{"compound": "bare Pt(111)", "system": "one impact of a neutral 14.3 eV Xe atom, incident at 45° from the normal, on a line that passes 0.92 Å from Pt at the top and 1.05 Å from Pt at the top, slab at 0 K, depths below the host's highest atom, negative above it", "method": "r2SCAN molecular dynamics", "remark": "one trajectory, not a mean", "kinetic energy carried by the projectile 1.3 fs into the trajectory [eV]": 14.35, "kinetic energy carried by the projectile 16.5 fs into the trajectory [eV]": 14.38, "kinetic energy carried by the projectile 30.6 fs into the trajectory [eV]": 14.42, "kinetic energy carried by the projectile 44.8 fs into the trajectory [eV]": 14.33, "kinetic energy carried by the projectile 59 fs into the trajectory [eV]": 13.95, "kinetic energy carried by the projectile 73.6 fs into the trajectory [eV]": 12.16}
{"compound": "a-WO3 vs. a-SiO2 substrate pair (the former modeling W native oxide with 4.1 OH/nm², the latter with 4.1 OH/nm²)", "system": "initial uptake of Mo(C6H6)2 with no inhibitor, precursor at 10 Pa", "method": "transition-state theory on rev-vdW-DF2//r2SCAN+rVV10 (no better than guessing on published processes)", "remark": "this method missed its lab check on sticking probabilities; first steps on ideal surfaces, not a film's selectivity; one patch of a glass that a learned potential made; the limits are for a further step that takes 1 s or no time; the slab has a lower form; this approach missed its lab check on selectivity; uptake on SiO2 may be too low; uptake on oxidised W is rough", "lower bound of log10 of the oxidized-W-to-SiO2 uptake-rate ratio at 150 °C": 0.8, "lower bound of log10 of the oxidized-W-to-SiO2 uptake-rate ratio at 250 °C": 0.7, "lower bound of log10 of the oxidized-W-to-SiO2 uptake-rate ratio at 350 °C": 0.6, "upper estimate of the log10 relative uptake rate, surface-oxidized W versus SiO2, at 150 °C": 7.9, "upper estimate of the log10 relative uptake rate, surface-oxidized W versus SiO2, at 250 °C": 6.1, "upper estimate of the log10 relative uptake rate, surface-oxidized W versus SiO2, at 350 °C": 7.3}
{"compound": "the reaction SiF2* → SiF* + F* on Si-terminated C49-TiSi2(021) (axes a < c < b)", "method": "r2SCAN+rVV10//rev-vdW-DF2", "remark": "the same calculation in rev-vdW-DF2 missed its lab check", "forward activation barrier from the adsorbed reactant [eV]": 0.95, "transition-state energy relative to the gas-phase reactant [eV]": -1.45}
{"compound": "the reaction Ru(chd)* + O* → Ru(cyclo[CH2CHCHCHCHCH])* + OH* on Ru(10-15)", "system": "chd: 1,3-cyclohexadiene", "method": "rev-vdW-DF2", "remark": "this method missed its lab check; the barrier may be far too high, as the path may not begin at the reactant's lowest pose", "activation energy relative to the separately adsorbed reactants [eV]": 1.34}
{"compound": "perovskite-type CaTiO3 in which zirconium replaces 2 of the titanium atoms in 8 formula units", "system": "one quasi-random cell, stress-free, space group P21, pseudocubic axes a ≤ b ≤ c, single domain at 0 K and fixed strain", "method": "LDA", "remark": "the same calculation in r2SCAN+rVV10 missed its lab check; functionals give different space groups; r2SCAN+rVV10 overestimates undoped CaTiO3's permittivity", "effective k value along a over ±1 MV/cm": 110, "dielectric polarisation induced along a by a 1 MV cm⁻¹ field [μC/cm²]": 9.66, "volumetric energy density on charging to 1 MV cm⁻¹ along a [J/cm³]": 3.75}
{"compound": "BaAg2Ge2", "space_group": "I4/mmm", "system": "r2SCAN structure", "method": "r2SCAN with spin–orbit coupling", "specific Sharvin conductance, (001) plane [×10¹⁵ S/m²]": 0.577, "specific Sharvin conductance, (100) plane [×10¹⁵ S/m²]": 0.441, "specific Sharvin conductance, (110) plane [×10¹⁵ S/m²]": 0.432, "specific Sharvin conductance, (101) plane [×10¹⁵ S/m²]": 0.465, "specific Sharvin conductance, (111) plane [×10¹⁵ S/m²]": 0.448}
{"compound": "Al8Mo3", "space_group": "C2/m", "system": "V_Al center, the 4i Al site whose nearest neighbor is Mo at 2.55 Å, cell with β = 101°", "method": "r²SCAN", "Ω_rel (supercell size: 220 sites) [Å3]": -6.3, "shortest vacancy–Mo distance [Å]": 2.59}
{"compound": "amorphous In-Ga-Zn oxide (In:Ga:Zn = 1:3:2)", "system": "O atom (bonded to 2 In and 1 Ga; 3.83 Å from the defect) at an O vacancy holding one H (charge +1; as H on metal; the missing O was bonded to 1 In, 1 Ga and 1 Zn; nearest metals Zn at 1.8 Å, In at 2.2 Å, Ga at 2.7 Å, Zn at 3.3 Å and Zn at 3.7 Å)", "method": "LAK on r2SCAN geometries", "remark": "such values missed their lab check; a learned potential made the glass", "oxygen-17 quadrupolar coupling C_Q [MHz]": 3.59}
{"compound": "PH3 on the hydroxylated (-111) facet of monoclinic-phase HfO2 bearing both terminal (2.3 nm⁻²) and bridging (2.3 nm⁻²) OH", "system": "coverage 0.76 per nm², intact", "method": "RPA+rSE@PBEsol//r2SCAN+rVV10", "remark": "not checked against measurements", "E_ads (negative for stable adsorption) [eV]": -0.82}
{"compound": "Nb", "space_group": "Im-3m", "system": "hop of a single Hf impurity into an adjacent Nb vacancy, 2.86 Å jump with fractional vector 0.5, 0.5, 0.5", "method": "RPBE + a wind-force scattering model", "remark": "the same calculation in r2SCAN missed its lab check; its sign is often wrong in transition metals", "K (= Z*w·ρ, j ∥ jump direction, negative along the electron flow) [micro-ohm cm]": 76}
{"compound": "the reaction Ru(CH3NC(CH3)NCH2)(Me-amd)(CO)2* → Ru(Me-amd)(CO)2* + CH3NC(CH3)NCH2* on Al-terminated RuAl(100)", "system": "Me-amd: N,N'-dimethylacetamidinate", "method": "r2SCAN+rVV10//rev-vdW-DF2", "remark": "the same calculation in rev-vdW-DF2 missed its lab check", "forward activation barrier from the adsorbed reactant [eV]": 0.21}
{"compound": "dried amorphous SiO2, with strained, exposed Si and 1.4 free OH per nm²", "system": "surface O atom (bonded to H and Si; donating an H bond to O; 1.2 Å below the adsorbate-free surface's top heavy atom) beside reacted H2O (split into OH (on Si) and H (on O)), coverage 0.69 per nm²", "method": "HSE06 ΔSCF on r2SCAN+rVV10 geometries", "remark": "its lab check passed, but had no case like this; one small patch, and a learned potential made the glass; the surface is metastable, as it has a lower form; other products may be lower", "O 1s BE (vs. E_vac of the adsorbate-free surface, one-point calibration to experiment) [eV]": 537.93, "binding energy offset of the oxygen 1s photoemission peak from the substrate's own peak [eV]": -0.23}
{"compound": "amorphous mixed oxide of indium, gallium and zinc in the atomic proportions 1:3:6", "system": "Ga atom (neighbours O at 1.83, 1.84 and 1.88 Å; nearest metal Ga at 2.78 Å; 1.69 Å from the defect) with the most spin in its sphere at an O vacancy (charge +1; the missing O was bonded to 2 Ga and 1 Zn; nearest metals Ga at 1.7 Å, Ga at 1.8 Å, Zn at 2.6 Å, Zn at 3.2 Å and Ga at 3.3 Å)", "method": "HSE06 on r2SCAN geometries", "remark": "a learned potential made the glass; this form is never the stable one in HSE06", "spin-up minus spin-down s-electron count in the atomic PAW sphere [electrons]": 0.047, "on-site p spin magnetisation within the PAW radius [electrons]": 0.088, "local d spin magnetization in the PAW sphere [electrons]": 0.016}
{"compound": "Si3H8 adsorbate on a Ni/Si-terminated NiSi(010) slab (bulk axes b < a < c)", "method": "detailed balance with unit sticking on r2SCAN+rVV10//rev-vdW-DF2", "remark": "the same calculation in rev-vdW-DF2 missed its lab check on binding energies; an adsorbate has partly split; some starts fell apart, so it may be short-lived", "base-10 logarithm of the desorption rate constant in s⁻¹ at 200 °C": -1.2, "base-10 logarithm of the desorption rate constant in s⁻¹ at 300 °C": 2.2, "base-10 logarithm of the desorption rate constant in s⁻¹ at 400 °C": 4.6}
{"compound": "β-phase Si3N4(0001) covered by 6.0 OH and 6.0 NH per nm²", "system": "reaction O-[C3H9Si]* + HfCl4 → O-HfCl3* + [C3H9Si]Cl at a full inhibitor layer of (dimethylamino)trimethylsilane (bound by SiMe3(NMe2) + H* → SiC3H9* + C2H7N; 2.0 per nm²), 1.50 nm² cell, gas at 10 Pa", "method": "transition-state theory on rev-vdW-DF2//r2SCAN+rVV10", "remark": "not checked against measurements; the slab has a lower form; with estimated vibrations", "log10 of the forward rate constant from the adsorbed state (s⁻¹) at 250 °C": -7.2}
{"compound": "low-density a-InGaZnO4 model with ρ = 4.75 g·cm⁻³", "system": "O atom (of a hydroxyl; neighbours Ga at 1.81 Å (which has 4 O), Zn at 1.98 Å (4 O); H at 0.966 Å; 0.97 Å from the defect) at interstitial H (charge +1; as a hydroxyl; nearest metals Ga at 2.4 Å, Zn at 2.6 Å, Ga at 3.2 Å, In at 3.2 Å and Ga at 3.4 Å)", "method": "LAK ΔSCF on r2SCAN geometries", "remark": "a learned potential made the glass; includes a lasting rearrangement of the glass; without the cell's charged background, about 0.2 eV higher per unit of positive charge", "oxygen 1s core-level binding energy minus its mean value in the film without defects [eV]": 1.74}
{"compound": "reaction CoCp(CO)2* + H* → Co(CO)2* + CpH* on Co/Si-terminated CoSi(100)", "method": "optB88-vdW//rev-vdW-DF2", "remark": "the same calculation in rev-vdW-DF2 missed its lab check; only an estimate, as no saddle converged", "activation energy relative to the separately adsorbed reactants [eV]": 1.22}
{"compound": "bare, unpassivated (110) NiAl", "system": "C atom (bonded to 3 H and C; one of 3 alike) of intact adsorbed tBuNH2, coverage 1.08 per nm²", "method": "PBEsol ΔSCF on r2SCAN+rVV10 geometries", "remark": "not checked against measurements; the hole is probably overscreened in this small cell", "core-level C 1s binding-energy shift (relative to C bonded to 3 H and C in gaseous tBuNH2, after adding the adsorbate-free surface's work function) [eV]": -0.49}
{"compound": "an As dangling bond (backed by one As, one Ga and one In) near the interface of Al2O3 on As-terminated In0.5Ga0.5As(001)", "system": "1.4 Å into the In0.5Ga0.5As from interface 2, the lower As-terminated (001) face of In0.5Ga0.5As against Al2O3, total charge +1, reaction: As-H + H in a bond of the channel → bare As + H2", "method": "HSE06", "remark": "one path at one site in one model; the bonds that change differ from those named; an end point may not be fully relaxed; the path dips below its end; the products have a lower arrangement; not checked against measurements", "FS energy vs. bare neutral DB, H2(g) and a hole at the In0.5Ga0.5As VB edge [eV]": 0.17}
{"compound": "*CH3NCH2 + *O → *CH3NCH + *OH on Mo(111)", "method": "RPBE//rev-vdW-DF2", "remark": "not checked against measurements", "reaction energy with each species adsorbed separately [eV]": 0.43}
{"compound": "gaseous W(CO)(NH3)", "system": "name: ammine(carbonyl)tungsten", "method": "ωB97X-D3(BJ)", "zero point energy (ZPE) [eV]": 1.229, "ω_min (harmonic) [1/cm]": 63, "highest harmonic frequency ω_max [1/cm]": 3558}
{"compound": "SiCl4(ads) on bare β-phase Ga2O3(010)", "system": "coverage 0.73 per nm², reacted: split into SiCl2 (on O) and 2 × Cl (on Ga), 2 Si-Cl bonds opened", "method": "ωB97M-V//r2SCAN+rVV10", "remark": "not checked against measurements; the surface is metastable, as it has a lower form; other products may be lower", "energy change on reactive adsorption of the gas-phase molecule (negative if exothermic) [eV]": -5.36}
{"compound": "Cl_O defect in a-In-Ga-Zn-O with a cation ratio of In:Ga:Zn = 3:1:1", "system": "Fermi level at the conduction band minimum, against ½Cl2 and ½O2", "method": "HISS", "remark": "a learned potential made the glass; not checked against measurements; the sites that gave a value needn't be typical; some sites trap no further electrons; some of its traps are shallow in r2SCAN, and may ionise in a larger cell", "formation energy spread (1σ) over sites at charge -1 [eV]": 1}
{"compound": "N on O's site in amorphous In-Ga oxide (In:Ga = 1:1)", "system": "charge -1, as a nitride ion, with N bonded to Ga at 1.87 Å, Ga at 1.89 Å, Ga at 2.00 Å, In at 2.11 Å", "method": "r²SCAN", "remark": "a learned potential made the glass", "maximum harmonic wavenumber ν̃_max of the defect atoms, host held fixed [1/cm]": 813, "Bader charge q_Bader of that N [e]": -1.64}
{"compound": "diamond cubic Si", "space_group": "Fd-3m", "system": "vacancy of Si next to a vacancy of Si, charge -1, spin 1/2, about Cs symmetry, nucleus: Si with 3 Si at 2.34 to 2.35 Å, 5.89 Å from the atom with the most spin", "method": "HSE06", "remark": "the ground state is unsure; may not be the lowest state of this charge; may be spin-contaminated; not the lowest state that a search found; the isotropic part lacks core polarization", "weakest principal silicon-29 hyperfine coupling [MHz]": 270, "²⁹Si hyperfine parameter A2 (principal values ordered by magnitude) [MHz]": 270, "²⁹Si A-tensor eigenvalue of greatest magnitude [MHz]": 417}
{"compound": "amorphous mixed oxide of indium, gallium and zinc in the atomic proportions 4:1:1", "system": "O atom (bonded to 2 In and 1 Ga at 1.89 to 2.12 Å), defect-free, quenched sample 2", "method": "r²SCAN", "remark": "such values missed their lab check; a learned potential made the glass", "oxygen-17 quadrupolar coupling C_Q [MHz]": 5.26, "EFG asymmetry parameter η": 0.08}
{"compound": "Si2N2O", "space_group": "Cmc2_1", "system": "Fe_Si center, charge -1, spin 5/2, about C1 symmetry, nucleus: Si with 1 O at 1.63 Å and 3 N at 1.67 to 1.74 Å, 2.99 Å from the atom with the most spin", "method": "DD-PBE0 on HSE06 geometries", "spin-up minus spin-down electron count in the atom's Voronoi cell [electrons]": 0.014}
{"compound": "rutile GeO2", "space_group": "P42/mnm", "system": "N on O's site, in its lowest form at each charge", "method": "r²SCAN", "remark": "not checked against measurements", "lowest diagonal component of the elastic dipole tensor in its principal axes, for charge state -1 and a Fermi level at the valence band edge (positive if it swells the crystal) [eV]": 2.4, "intermediate principal value of the elastic dipole tensor (positive = expansive) for charge state -1, Fermi level at the VBM [eV]": 5.0, "maximum eigenvalue of the elastic dipole tensor Pij for q = -1 and EF = E_VBM (positive = expansive) [eV]": 6.4}
{"compound": "clean W(110)", "system": "tetrakis(dimethylamido)hafnium adsorbed on a full inhibitor layer of isopropanol (bound by iPrOH → C3H7O* + ½ H2; 4.0 per nm²), less one molecule per cell,, 1.48 nm² cell", "method": "r2SCAN+rVV10", "d(Hf_mol···H_inh), shortest [Å]": 3.10, "precursor Hf height above the top non-hydrogen atom of the undisturbed layer [Å]": 3.8, "net Bader charge of the adsorbed molecule [e]": 0.01}
{"compound": "the reaction Al(CH3)2ClF* + RhF5* → Rh(CH3)F5* + Al(CH3)ClF* on Al/Rh-terminated RhAl(110)", "method": "RPBE//rev-vdW-DF2", "remark": "this method puts whole depositions too far uphill", "reaction energy with each species adsorbed separately [eV]": 0.64}
{"compound": "the aqueous conversion of [Mn(C3H2O4)(H2O)4] (octahedral, sextet, ligand bound by 2 carboxyl O) to [Mn(C3H2O4)(H2O)3] (trigonal bipyramidal, sextet, ligand bound by 2 carboxyl O)", "system": "balanced by liquid water; ligand, in any protonation state: malonate", "method": "LC-ωPBE-D3(BJ)/SMD//B3LYP-D4 with no outer waters", "remark": "not checked against measurements", "Gibbs energy change under standard-state conditions at 25 °C [kJ/mol]": 3.0}
{"compound": "α-Al2O3", "space_group": "No. 167", "system": "Bi substituting for Al, defect conc. 1E20/cm³, charge 0", "method": "PBEsol (partly with r2SCAN force constants) + T-matrix and Boltzmann transport", "remark": "the same calculation in r2SCAN missed its lab check; may not be converged in the phonon mesh", "phonon thermal conductivity normal to the c-axis at room temperature [W/m·K]": 22.8, "lattice contribution to the thermal conductivity in the c direction at room temperature [W/m·K]": 23.3}